DFT results

We ran DFT (PBE) on Co$_{3}$Ag$_{3}$Cu$_{3}$In$_{2}$Pd (space group #156) (remark: doubtful: it includes the strain energy of another functional's geometry) and found that its formation energy is 0.19 eV/atom.